{"formula": "Pt4TiSe8Te2", "sg": "P3m1", "xc": "rVV10", "density of states within about 0.4 eV of the Fermi level [states/eV per atom]": 0.411, "spin polarisation near the Fermi level [%]": 8.70, "largest spin moment on one atom [μB]": 0.173}
{"formula": "AlAu", "sg": "P4/nmm", "case": "point defect C(i)⁰, 32-atom cell", "xc": "N12", "density of states within about 0.4 eV of the Fermi level [states/eV per atom]": 0.245}
{"formula": "W7FeB4", "sg": "C2/m", "case": "close pair", "xc": "r2SCAN+rVV10", "density of states within about 0.4 eV of the Fermi level [states/eV per atom]": 0.454, "spin polarisation near the Fermi level [%]": -12.21, "net spin moment of the cell [μB]": 4.805, "largest spin moment on one atom [μB]": 2.587}
{"formula": "PdAsS", "sg": "P213", "case": "point defect Te(S), 1 in 8", "xc": "optB86b-vdW", "density of states within about 0.4 eV of the Fermi level [states/eV per atom]": 0.424}
{"formula": "SnNiSc", "sg": "F-43m", "xc": "SG4", "density of states within about 0.4 eV of the Fermi level [states/eV per atom]": 0.934}
{"formula": "V3Ga2N", "sg": "P4132", "case": "C substituting for N, 25% C", "xc": "HISS", "density of states within about 0.4 eV of the Fermi level [states/eV per atom]": 0.338}
{"formula": "Ti3Co2Pd2As4", "sg": "Pm", "xc": "r2SCAN+SOC", "density of states within about 0.4 eV of the Fermi level [states/eV per atom]": 0.632}
{"formula": "Sr4RuFeO8", "sg": "Cmmm", "case": "neutral Sr interstitial, 28-atom cell", "xc": "r2SCAN", "density of states within about 0.4 eV of the Fermi level [states/eV per atom]": 0.158, "spin polarisation near the Fermi level [%]": -97.99, "net spin moment of the cell [μB]": 14, "largest spin moment on one atom [μB]": 3.850}
{"formula": "RhMnLaGe2", "sg": "I-4m2", "xc": "optPBE-vdW", "density of states within about 0.4 eV of the Fermi level [states/eV per atom]": 0.703, "largest spin moment on one atom [μB]": 2.596}
{"formula": "RhCr2N", "sg": "P-6m2", "xc": "BEEF-vdW", "density of states within about 0.4 eV of the Fermi level [states/eV per atom]": 0.922}
{"formula": "CrIrSc2O8", "sg": "Cmmm", "case": "point defect Ir(Sc)⁰, 24-atom cell", "xc": "PBEsol+U", "density of states within about 0.4 eV of the Fermi level [states/eV per atom]": 0.495, "spin polarisation near the Fermi level [%]": 12.79, "net spin moment of the cell [μB]": 4.531, "largest spin moment on one atom [μB]": 2.329}
{"formula": "Mg9GaSn2", "sg": "P4/mmm", "case": "In substituting for Sn, 1 in 8", "xc": "r2SCAN", "density of states within about 0.4 eV of the Fermi level [states/eV per atom]": 0.361}